compound; system; method; remark; result
elementary step CHCCCHCHC* → CCHCHC* + CHC* on Ir(211) at an O precoverage of 5.5 nm⁻²; 1.09 nm² surface supercell; harmonic transition-state theory on rev-vdW-DF2; "this method missed its lab check on clean surfaces' barriers; the barrier may be far too high, as the top wasn't joined to the reactant; no saddle, as the path falls straight to the products"; "base-10 logarithm of the forward reaction rate constant in s⁻¹ at 200 °C -0.2; base-10 logarithm of the forward reaction rate constant in s⁻¹ at 300 °C 2.0; base-10 logarithm of the forward reaction rate constant in s⁻¹ at 400 °C 3.6; base-10 logarithm of the per-site reverse rate constant in s⁻¹ at 300 °C and unit coverages -4.2"
splitting of chemisorbed CH2NH into adsorbed CHNH and a hydrogen adatom on Al-terminated θ-CuAl2(001); -; harmonic transition-state theory on rev-vdW-DF2; this method missed its lab check on barriers; "base-10 logarithm of the forward reaction rate constant in s⁻¹ at 200 °C -0.3; base-10 logarithm of the forward reaction rate constant in s⁻¹ at 300 °C 2.2; base-10 logarithm of the forward reaction rate constant in s⁻¹ at 400 °C 3.9; base-10 logarithm of the per-site reverse rate constant in s⁻¹ at 300 °C and unit coverages 7.7; log10 of the reactive uptake coefficient per gas-surface collision at T = 300 °C 0.0"
surface dissociation step N2H4(ad) → 2 NH2(ad) on molybdenum(111); -; harmonic transition-state theory on RPBE//rev-vdW-DF2; -; "base-10 logarithm of the forward reaction rate constant in s⁻¹ at 200 °C 11.0; base-10 logarithm of the forward reaction rate constant in s⁻¹ at 300 °C 11.5; base-10 logarithm of the forward reaction rate constant in s⁻¹ at 400 °C 11.8; base-10 logarithm of the per-site reverse rate constant in s⁻¹ at 300 °C and unit coverages -14.7; log10 of the reactive uptake coefficient per gas-surface collision at T = 300 °C -0.2"
SiCl3OCH3_ads → SiCl2OCH3_ads + Cl_ads on silicon-terminated NbSi2(10-12); -; harmonic transition-state theory on r²SCAN+rVV10//rev-vdW-DF2; "the same calculation in rev-vdW-DF2 missed its lab check on barriers; DFT didn't follow the whole path"; "base-10 logarithm of the forward reaction rate constant in s⁻¹ at 200 °C 5.6; base-10 logarithm of the forward reaction rate constant in s⁻¹ at 300 °C 6.5; base-10 logarithm of the forward reaction rate constant in s⁻¹ at 400 °C 7.2; base-10 logarithm of the per-site reverse rate constant in s⁻¹ at 300 °C and unit coverages -5.7; log10 of the reactive uptake coefficient per gas-surface collision at T = 300 °C -6.4"
CHNH2(ads) → CNH2(ads) + H(ads) on NiSi(010) (Ni/Si termination, b < a < c); -; harmonic transition-state theory on RPBE//rev-vdW-DF2; -; "base-10 logarithm of the forward reaction rate constant in s⁻¹ at 200 °C 3.5; base-10 logarithm of the forward reaction rate constant in s⁻¹ at 300 °C 5.4; base-10 logarithm of the forward reaction rate constant in s⁻¹ at 400 °C 6.8; base-10 logarithm of the per-site reverse rate constant in s⁻¹ at 300 °C and unit coverages 7.1"
*CHNH → *CNH + *H on the Al/Ir-terminated IrAl(110) facet; -; harmonic transition-state theory on rev-vdW-DF2; this method missed its lab check on barriers; "base-10 logarithm of the forward reaction rate constant in s⁻¹ at 200 °C 2.7; base-10 logarithm of the forward reaction rate constant in s⁻¹ at 300 °C 4.6; base-10 logarithm of the forward reaction rate constant in s⁻¹ at 400 °C 5.9; base-10 logarithm of the per-site reverse rate constant in s⁻¹ at 300 °C and unit coverages -0.6"
CHNH_ads → HCN_ads + H_ads on silicon-terminated TaSi2(10-12); -; harmonic transition-state theory on rev-vdW-DF2; "this method missed its lab check on barriers; the surface itself rearranges"; "base-10 logarithm of the forward reaction rate constant in s⁻¹ at 200 °C 3.6; base-10 logarithm of the forward reaction rate constant in s⁻¹ at 300 °C 5.3; base-10 logarithm of the forward reaction rate constant in s⁻¹ at 400 °C 6.5; base-10 logarithm of the per-site reverse rate constant in s⁻¹ at 300 °C and unit coverages 3.7"
transfer of one CH3 group from adsorbed Al(Me-amd)(CH3)2 to the Al/Ni-terminated NiAl(110) surface to leave adsorbed Al(Me-amd)(CH3); Me-amd: N,N'-dimethylacetamidinate; harmonic transition-state theory on rev-vdW-DF2; this method missed its lab check on barriers; "base-10 logarithm of the forward reaction rate constant in s⁻¹ at 200 °C 10.9; base-10 logarithm of the forward reaction rate constant in s⁻¹ at 300 °C 11.3; base-10 logarithm of the forward reaction rate constant in s⁻¹ at 400 °C 11.6; base-10 logarithm of the per-site reverse rate constant in s⁻¹ at 300 °C and unit coverages 10.1; log10 of the reactive uptake coefficient per gas-surface collision at T = 300 °C 0.0"
CCHCCHC* → CCHC* + CHC* on Co(0001); -; harmonic transition-state theory on RPBE//rev-vdW-DF2; the barrier may be too low, as DFT didn't follow the whole path; "base-10 logarithm of the forward reaction rate constant in s⁻¹ at 200 °C 0.4; base-10 logarithm of the forward reaction rate constant in s⁻¹ at 300 °C 2.7; base-10 logarithm of the forward reaction rate constant in s⁻¹ at 400 °C 4.3; base-10 logarithm of the per-site reverse rate constant in s⁻¹ at 300 °C and unit coverages 4.7"
formation of Cp_ads and H_ads from CpH_ads on the Al/Co-terminated CoAl(110) slab; -; harmonic transition-state theory on r²SCAN+rVV10//rev-vdW-DF2; "the same calculation in rev-vdW-DF2 missed its lab check on barriers; the slab's lower magnetic state isn't used"; "base-10 logarithm of the forward reaction rate constant in s⁻¹ at 200 °C 5.1; base-10 logarithm of the forward reaction rate constant in s⁻¹ at 300 °C 6.7; base-10 logarithm of the forward reaction rate constant in s⁻¹ at 400 °C 7.8; base-10 logarithm of the per-site reverse rate constant in s⁻¹ at 300 °C and unit coverages 4.1; log10 of the reactive uptake coefficient per gas-surface collision at T = 300 °C 0.0"
elementary step AlH(CH3)I* → AlHI* + CH3* on Al3Sc(111) with mixed Al/Sc termination; -; harmonic transition-state theory on rev-vdW-DF2; this method missed its lab check on barriers; "base-10 logarithm of the forward reaction rate constant in s⁻¹ at 200 °C 3.7; base-10 logarithm of the forward reaction rate constant in s⁻¹ at 300 °C 5.2; base-10 logarithm of the forward reaction rate constant in s⁻¹ at 400 °C 6.2; base-10 logarithm of the per-site reverse rate constant in s⁻¹ at 300 °C and unit coverages 7.7; log10 of the reactive uptake coefficient per gas-surface collision at T = 300 °C 0.0"
SiCl2F2_ads → SiClF2_ads + Cl_ads on silicon-terminated Mo3Si(110); -; harmonic transition-state theory on rev-vdW-DF2; "this method missed its lab check on barriers; DFT didn't follow the whole path"; "base-10 logarithm of the forward reaction rate constant in s⁻¹ at 200 °C 8.6; base-10 logarithm of the forward reaction rate constant in s⁻¹ at 300 °C 9.2; base-10 logarithm of the forward reaction rate constant in s⁻¹ at 400 °C 9.6; base-10 logarithm of the per-site reverse rate constant in s⁻¹ at 300 °C and unit coverages 0.4; log10 of the reactive uptake coefficient per gas-surface collision at T = 300 °C -4.2"
CH3C(CH)CH3* → CH3C(CH)CH2* + H* on the Si-terminated (10-11) surface of hexagonal MoSi2; -; harmonic transition-state theory on rev-vdW-DF2; "this method missed its lab check on barriers; the barrier may be too low, as DFT didn't follow the whole path"; "base-10 logarithm of the forward reaction rate constant in s⁻¹ at 200 °C 3.0; base-10 logarithm of the forward reaction rate constant in s⁻¹ at 300 °C 4.7; base-10 logarithm of the forward reaction rate constant in s⁻¹ at 400 °C 6.0; base-10 logarithm of the per-site reverse rate constant in s⁻¹ at 300 °C and unit coverages 1.6"
CH2CCH2* + O* → CH2CCH* + OH* on Ru(0001); -; harmonic transition-state theory on RPBE//rev-vdW-DF2; -; "log10 of the forward rate constant in s⁻¹ at 200 °C, per site at unit coverages -1.2; log10 of the forward rate constant in s⁻¹ at 300 °C, per site at unit coverages 1.3; log10 of the forward rate constant in s⁻¹ at 400 °C, per site at unit coverages 3.0; base-10 logarithm of the per-site reverse rate constant in s⁻¹ at 300 °C and unit coverages 2.6"
the reaction CH2C* → CH2* + C* on Al-terminated Al3Ta(110); -; harmonic transition-state theory on r²SCAN+rVV10//rev-vdW-DF2; the same calculation in rev-vdW-DF2 missed its lab check on barriers; "base-10 logarithm of the forward reaction rate constant in s⁻¹ at 200 °C -6.2; base-10 logarithm of the forward reaction rate constant in s⁻¹ at 300 °C -2.8; base-10 logarithm of the forward reaction rate constant in s⁻¹ at 400 °C -0.4; base-10 logarithm of the per-site reverse rate constant in s⁻¹ at 300 °C and unit coverages 5.3"
the reaction CH3C(O)2CHC(CH3)O* → CH3C(O)2CHC(CH2)O* + H* on Rh(211); -; harmonic transition-state theory on RPBE//rev-vdW-DF2; -; "base-10 logarithm of the forward reaction rate constant in s⁻¹ at 200 °C 8.1; base-10 logarithm of the forward reaction rate constant in s⁻¹ at 300 °C 8.9; base-10 logarithm of the forward reaction rate constant in s⁻¹ at 400 °C 9.4; base-10 logarithm of the per-site reverse rate constant in s⁻¹ at 300 °C and unit coverages 6.1"
the reaction TiCl4* + Si* → TiCl3* + SiCl* on Si-terminated TiSi(210) (axes b < c < a); -; harmonic transition-state theory on optB88-vdW//rev-vdW-DF2; "the same calculation in rev-vdW-DF2 missed its lab check on barriers; a lower minimum lies just before the saddle"; "log10 of the forward rate constant in s⁻¹ at 200 °C, per site at unit coverages 3.1; log10 of the forward rate constant in s⁻¹ at 300 °C, per site at unit coverages 4.7; log10 of the forward rate constant in s⁻¹ at 400 °C, per site at unit coverages 5.8"
dissociation of adsorbed SiHOH into adsorbed OH and adsorbed SiH on the Ru/Si-terminated (110) surface of CsCl-type RuSi; -; harmonic transition-state theory on RPBE//rev-vdW-DF2; -; "base-10 logarithm of the forward reaction rate constant in s⁻¹ at 200 °C -0.7; base-10 logarithm of the forward reaction rate constant in s⁻¹ at 300 °C 1.6; base-10 logarithm of the forward reaction rate constant in s⁻¹ at 400 °C 3.2; base-10 logarithm of the per-site reverse rate constant in s⁻¹ at 300 °C and unit coverages 8.7"
the reaction SiCl2I2* → SiCl2I* + I* on Ni-terminated δ-Ni2Si(100) (axes b < a < c); -; harmonic transition-state theory on rev-vdW-DF2; "this method missed its lab check on barriers; the barrier may be too low, as DFT didn't follow the whole path"; "base-10 logarithm of the forward reaction rate constant in s⁻¹ at 200 °C 10.4; base-10 logarithm of the forward reaction rate constant in s⁻¹ at 300 °C 10.9; base-10 logarithm of the forward reaction rate constant in s⁻¹ at 400 °C 11.2; log10 of the reactive uptake coefficient per gas-surface collision at T = 300 °C 0.0"
HCHO_ad → HCO_ad + H_ad on the (010) facet of ScSi terminated by both Sc and Si (axis lengths c < a < b); -; harmonic transition-state theory on RPBE//rev-vdW-DF2; -; "base-10 logarithm of the forward reaction rate constant in s⁻¹ at 200 °C 3.7; base-10 logarithm of the forward reaction rate constant in s⁻¹ at 300 °C 5.4; base-10 logarithm of the forward reaction rate constant in s⁻¹ at 400 °C 6.6; log10 of the reactive uptake coefficient per gas-surface collision at T = 300 °C 0.0"
the reaction H2* + Cl* → HCl* + H* on Si-terminated ZrSi2(021) (axes c < a < b); -; harmonic transition-state theory on r²SCAN+rVV10//rev-vdW-DF2; the same calculation in rev-vdW-DF2 missed its lab check on barriers; "log10 of the forward rate constant in s⁻¹ at 200 °C, per site at unit coverages -1.1; log10 of the forward rate constant in s⁻¹ at 300 °C, per site at unit coverages 1.4; log10 of the forward rate constant in s⁻¹ at 400 °C, per site at unit coverages 3.2; base-10 logarithm of the per-site reverse rate constant in s⁻¹ at 300 °C and unit coverages 9.7"
the reaction CH3NH2* → CH2NH2* + H* on Si-terminated tetragonal WSi2(112); -; harmonic transition-state theory on RPBE//rev-vdW-DF2; -; "base-10 logarithm of the forward reaction rate constant in s⁻¹ at 200 °C -2.8; base-10 logarithm of the forward reaction rate constant in s⁻¹ at 300 °C 0.0; base-10 logarithm of the forward reaction rate constant in s⁻¹ at 400 °C 2.0; base-10 logarithm of the per-site reverse rate constant in s⁻¹ at 300 °C and unit coverages 0.1; log10 of the reactive uptake coefficient per gas-surface collision at T = 300 °C -10.9"
the reaction Mo((CH3)3CN)2(N(CH3)2)(NH2)* → Mo((CH3)3CN)2(N(CH3)2)* + NH2* on Mo/N-terminated β-Mo2N(001); -; harmonic transition-state theory on RPBE//rev-vdW-DF2; the program warned about an electronic state; "base-10 logarithm of the forward reaction rate constant in s⁻¹ at 200 °C 4.1; base-10 logarithm of the forward reaction rate constant in s⁻¹ at 300 °C 5.7; base-10 logarithm of the forward reaction rate constant in s⁻¹ at 400 °C 6.9; base-10 logarithm of the per-site reverse rate constant in s⁻¹ at 300 °C and unit coverages 8.7"
CH3CH2C* dissociation to CH3CHC* + H* on Si-terminated PtSi(011) (cell axes ordered b < a < c); -; harmonic transition-state theory on RPBE//rev-vdW-DF2; the surface itself rearranges; "base-10 logarithm of the forward reaction rate constant in s⁻¹ at 200 °C 5.1; base-10 logarithm of the forward reaction rate constant in s⁻¹ at 300 °C 6.4; base-10 logarithm of the forward reaction rate constant in s⁻¹ at 400 °C 7.4; base-10 logarithm of the per-site reverse rate constant in s⁻¹ at 300 °C and unit coverages 0.7"
splitting of adsorbed CNH into adsorbed CN and one hydrogen adatom on the nitrogen-terminated (10-11) plane of epsilon-phase TaN; -; harmonic transition-state theory on RPBE//rev-vdW-DF2; a much lower path may exist; "base-10 logarithm of the forward reaction rate constant in s⁻¹ at 200 °C 5.0; base-10 logarithm of the forward reaction rate constant in s⁻¹ at 300 °C 6.5; base-10 logarithm of the forward reaction rate constant in s⁻¹ at 400 °C 7.7; base-10 logarithm of the per-site reverse rate constant in s⁻¹ at 300 °C and unit coverages -0.8"
elementary step C2H5* → CH3* + CH2* on HfN(100) with mixed Hf/N termination; -; harmonic transition-state theory on r²SCAN+rVV10//rev-vdW-DF2; "the same calculation in rev-vdW-DF2 missed its lab check on barriers; the program warned about an electronic state"; "base-10 logarithm of the forward reaction rate constant in s⁻¹ at 200 °C -6.3; base-10 logarithm of the forward reaction rate constant in s⁻¹ at 300 °C -2.9; base-10 logarithm of the forward reaction rate constant in s⁻¹ at 400 °C -0.5; base-10 logarithm of the per-site reverse rate constant in s⁻¹ at 300 °C and unit coverages -3.5"
*Al(CH3)2Cl → *Al(CH3)2 + *Cl on the Al/Rh-terminated RhAl(110) facet; -; harmonic transition-state theory on r²SCAN+rVV10//rev-vdW-DF2; the same calculation in rev-vdW-DF2 missed its lab check on barriers; "base-10 logarithm of the forward reaction rate constant in s⁻¹ at 200 °C 12.7; base-10 logarithm of the forward reaction rate constant in s⁻¹ at 300 °C 12.7; base-10 logarithm of the forward reaction rate constant in s⁻¹ at 400 °C 12.7; base-10 logarithm of the per-site reverse rate constant in s⁻¹ at 300 °C and unit coverages 11.9; log10 of the reactive uptake coefficient per gas-surface collision at T = 300 °C 0.0"
*SiH3 → *SiH2 + *H on the Co/Si-terminated CoSi(100) facet; -; harmonic transition-state theory on optB88-vdW//rev-vdW-DF2; the same calculation in rev-vdW-DF2 missed its lab check on barriers; "base-10 logarithm of the forward reaction rate constant in s⁻¹ at 200 °C 11.1; base-10 logarithm of the forward reaction rate constant in s⁻¹ at 300 °C 11.5; base-10 logarithm of the forward reaction rate constant in s⁻¹ at 400 °C 11.8; base-10 logarithm of the per-site reverse rate constant in s⁻¹ at 300 °C and unit coverages 12.0"
the reaction Ti(NH3)F* → Ti(NH2)(HF)* on N/Ti-terminated TiN(100); -; harmonic transition-state theory on RPBE//rev-vdW-DF2; "only an estimate, as no saddle converged; a reactant or product has no intact minimum"; "base-10 logarithm of the forward reaction rate constant in s⁻¹ at 200 °C -3.4; base-10 logarithm of the forward reaction rate constant in s⁻¹ at 300 °C -0.4; base-10 logarithm of the forward reaction rate constant in s⁻¹ at 400 °C 1.7"
the reaction CH3C(CH3)(O)NC(CH3)N* → CH3C(CH3)O* + CH3C(N)N* on Cu(111); -; harmonic transition-state theory on optB88-vdW//rev-vdW-DF2; the same calculation in rev-vdW-DF2 missed its lab check on barriers; "base-10 logarithm of the forward reaction rate constant in s⁻¹ at 200 °C 4.0; base-10 logarithm of the forward reaction rate constant in s⁻¹ at 300 °C 5.7; base-10 logarithm of the forward reaction rate constant in s⁻¹ at 400 °C 6.9; base-10 logarithm of the per-site reverse rate constant in s⁻¹ at 300 °C and unit coverages 11.1"
elementary step RhCl(PF3)2* → Rh(PF3)2* + Cl* on the Si-terminated (011) surface of MnP-type RhSi (axes b < a < c); -; harmonic transition-state theory on rev-vdW-DF2; "this method missed its lab check on barriers; the barrier may be too low, as DFT didn't follow the whole path; it probably has a faster way to split"; "base-10 logarithm of the forward reaction rate constant in s⁻¹ at 200 °C 7.0; base-10 logarithm of the forward reaction rate constant in s⁻¹ at 300 °C 8.0; base-10 logarithm of the forward reaction rate constant in s⁻¹ at 400 °C 8.7; base-10 logarithm of the per-site reverse rate constant in s⁻¹ at 300 °C and unit coverages 3.1; log10 of the reactive uptake coefficient per gas-surface collision at T = 300 °C 0.0"
Cl-transfer step from adsorbed SiCl2 to the Ni(111) surface, SiCl2* → SiCl* + Cl*; -; harmonic transition-state theory on RPBE//rev-vdW-DF2; -; "base-10 logarithm of the forward reaction rate constant in s⁻¹ at 200 °C 10.2; base-10 logarithm of the forward reaction rate constant in s⁻¹ at 300 °C 10.6; base-10 logarithm of the forward reaction rate constant in s⁻¹ at 400 °C 10.8; base-10 logarithm of the per-site reverse rate constant in s⁻¹ at 300 °C and unit coverages 7.4; log10 of the reactive uptake coefficient per gas-surface collision at T = 300 °C 0.0"